{"formula": "gas-phase reaction MoF6 + Si(NH2)3 → MoF5 + SiF(NH2)3", "case": "second reactant: a molecular model of a K centre, which is a threefold Si with an unpaired electron; surface modeled: silicon nitride", "xc": "r2SCAN-D4//ωB97X-D3(BJ)", "remark": "not checked against measurements; the pair has a much lower bound form, so the molecule may stay on the site instead", "enthalpy change from reactants to products at 298 K [kJ mol⁻¹]": -256.8}
{"formula": "breaking of the germanium–germanium bond in Ge(GeH₃)(OH)₂-GeH₃ (a molecular model of germanium) by the HF₂⁻ anion with the NH₄⁺ cation in water", "case": "3 extra explicit H2O, [preassociated etchant] = 1 M, direct route, no adduct", "xc": "ωB97M-V/SMD//B3LYP-D4", "remark": "this method missed its lab check; ωB97M-V's barriers for Ge and SiGe are far above those from measured etch rates", "Gibbs free energy of activation ΔG‡ at 25 °C for the greatest climb from the reactants or any previously reached minimum [kJ mol⁻¹]": 125.0, "log10 of the Eyring rate constant per bond (s⁻¹) at 25 °C and 1 M preassociated etchant": -9.1}